Calculations on the gas-phase protolysis CoCl2 + (CH3)2NNH2 → Co(CH3N(CH3)NH)Cl + HCl with ωB97M-V//ωB97X-D3(BJ) (remark: this method missed its lab check on transition metals' reaction enthalpies) yield a molar reaction enthalpy ΔrH at T = 298 K of 62.7 kJ/mol, a Gibbs free energy of reaction at 100 °C and 1 bar of 62.8 kJ/mol, a Gibbs free energy of reaction at 200 °C and 1 bar of 62.7 kJ/mol, a Gibbs free energy of reaction at 300 °C and 1 bar of 62.5 kJ/mol and a Gibbs free energy of reaction at 400 °C and 1 bar of 62.2 kJ/mol.
Calculations on Sc on Hf's site next to a vacancy of O in HfZrO4 (Pc) (polar orthorhombic phase, Hf and Zr in alternate (001) planes, charge 0, spin 1/2, on the O site with 2 Hf and 1 Zr at a mean 2.11 Å, about C1 symmetry, nucleus: Sc with 6 O at 2.11 to 2.29 Å, part of the defect, 3.91 Å from the atom with the most spin) with DD-PBE0 on HSE06 geometries yield a Voronoi spin population of the atom of 0.198 electrons.
With HSE06-D3(BJ)//r2SCAN+rVV10 with a CCSD(T) cluster correction, we obtain for the reaction SnCl3* + H* → SnCl2* + HCl(g) (elimination from an adsorbed fragment; the group's Cl leaves with the other site's H, and its Sn atom bonds to that site) at two bonded surface atoms (Ge-SnCl3 and Ge-H) on Si(110) (rest of the surface covered with H) (1.25 nm² cell) (remark: not checked against measurements; no saddle was found) a barrier height ΔE‡ of 2.15 eV and an overall ΔE‡ including the desorption step (greatest rise from any state to any that follows it) of 2.15 eV.
Calculations on the elementary step Ni(CH2CHCH2)* + H* → Ni* + CH3CHCH2* on NiAl(100) with Al termination with harmonic transition-state theory on RPBE//rev-vdW-DF2 (remark: a lower minimum lies just before the saddle) yield a log10 of the forward rate coefficient in s⁻¹ per surface site at 200 °C, for unit coverages of the reactants of -1.1, a log10 of the forward rate coefficient in s⁻¹ per surface site at 300 °C, for unit coverages of the reactants of 1.4 and a log10 of the forward rate coefficient in s⁻¹ per surface site at 400 °C, for unit coverages of the reactants of 3.1.
With DFT (r2SCAN), we obtain for an O atom (bonded to 4 In; 3.48 Å from the defect) (the higher in shift of 2 such) at an O vacancy (charge +2; the missing O was bonded to 3 In; nearest metals In at 2.2 Å, In at 2.3 Å, In at 2.4 Å, In at 3.1 Å and In at 3.2 Å) in amorphous In2O3 (remark: not checked against measurements; a learned potential made the glass; without the cell's charged background, about 0.2 eV higher per unit of positive charge; with the core hole its sign may differ) an initial-state ΔBE(O 1s) vs. the O mean in the defect-free film of 0.09 eV and an O 1s binding energy shift without final-state effects, relative to the same atom in the absence of the defect of -0.08 eV.
With r2SCAN+rVV10, we obtain for the etch step (*O)Si(CH3)3 + HF(g) + HF(g) → (*O)SiF(CH3)2 + CH4(g) + HF(g) (HF replacing CH3, with a second HF as the proton's relay) on α-cristobalite SiO2(101) with 2.4 -OSi(CH3)3 nm⁻² and 2.4 OH nm⁻² (1.63 nm² cell) (remark: not checked against measurements; a better way to the gas may need less) an energy change on desorption of both gaseous products of 0.50 eV.
Calculations on MoCl4 adsorbed at 6.5 CH3 nm⁻² precoverage on the Si-terminated tetragonal MoSi2(112) surface (1.24 nm² cell) with rev-vdW-DF2 (remark: the surface itself rearranges; the layer rearranges into a higher form than its reference, and a lower one may exist; the layer has a lower arrangement that the search missed; may include a further rebuilding of the surface) yield a Bader charge on the adsorbate (net) of -1.24 e, a ΔΦ_ads of 0.86 eV and a maximum harmonic vibrational wavenumber of the adsorbate of 318 cm⁻¹.
With harmonic transition-state theory on optB88-vdW//rev-vdW-DF2, we obtain for the transfer of one hydrogen atom from N2H4* to the surface, leaving NH2NH*, on Ir(111) initially covered with 1.9 EtCp groups/nm² (1.61 nm² cell) (remark: the same calculation in rev-vdW-DF2 missed its lab check on clean surfaces' barriers; any barrier to entering the layer is left out) a log10(sr) at 300 °C, with sr the reactive sticking coefficient without blocking by the layer of -0.1.
With DFT (r2SCAN), we obtain for fluorine impurity at the CSL Σ5 (210)[001] symmetric tilt boundary in fcc gold (substituting for Au 0.7 Å from the boundary plane, one solute atom per 0.76 nm²) (remark: this method missed its lab check) a segregation energy relative to a substitutional site in bulk Au (negative = favorable segregation) of -0.15 eV.
With r2SCAN+rVV10, we obtain for the reaction NH2(g) + H* → NH3(g) (abstraction by a radical) at a surface C atom on SiC (4H polytype, (000-1) face, H-covered) (0.98 nm² cell) (remark: charges from the smooth valence density) a q_Bader(reacting C) at the TS of -2.20 e, a q_Bader(reacting H) at the TS of 0.23 e and a q_Bader(reacting N) at the TS of -0.95 e.
With DFT (r2SCAN), we obtain for a Zn atom (bonded to 4 O at 1.90 to 2.14 Å) in amorphous Ga-Zn oxide (Ga:Zn = 1:1) (defect-free, quenched sample 7) (remark: such values missed their lab check; a learned potential made the glass) a C_Q(⁶⁷Zn) of -31.3 MHz and an electric-field-gradient (EFG) asymmetry η of 0.76.
With DFT (PBEsol), we obtain for an SnS-type monolayer of SiGeS2 (Si and S above, Ge and S below) (in a form with the cell's two metals shifted opposite ways, on the polar form's lattice) (remark: not checked against measurements; the gap closes away from the polar form, so it's sensitive to the k-mesh) a total energy with respect to the polar structure of 278.07 meV per 4-atom cell.